DFT results

compound & symmetry & method & result \\
\hline
tetragonal LaNiRhSnSb & P4/nmm, #129 & r²SCAN & average atomic basin volume of lanthanum from Bader analysis 22.2 Å³; average atomic basin volume of nickel from Bader analysis 15.7 Å³; average atomic basin volume of rhodium from Bader analysis 21.5 Å³; average atomic basin volume of tin from Bader analysis 21.9 Å³; average atomic basin volume of antimony from Bader analysis 23.5 Å³ \\
tetragonal Ti$_2$FeNi & P4/mmm, #123 & r²SCAN & unscreened Drude plasma frequency ħω_p 5.33 eV; lowest unscreened intraband plasma energy over electric-field directions 5.21 eV; lowest-energy plasmon 15.47 eV; total solar absorptance of an opaque surface 44 %; visible light transmittance of a 10 nm film 24 %; spectral width of the hyperbolic regime 0.00 eV \\
cubic V$_6$RuGa & Pm$\bar{3}$, #200 & r²SCAN & plasma frequency 3.31 eV; root-mean-square Fermi velocity 2.59 ×10⁵ m/s; product of resistivity and mean free path 12.2 ×10⁻¹⁶ Ω m² \\
orthorhombic BaCe$_2$O$_4$ & Pnma, #62 & r²SCAN+U & elastic modulus c$_{11}$ 126 GPa; elastic modulus c$_{12}$ 66.7 GPa; elastic modulus c$_{13}$ 54.7 GPa; elastic modulus c$_{22}$ 213 GPa; elastic modulus c$_{23}$ 80.3 GPa; elastic modulus c$_{33}$ 162 GPa \\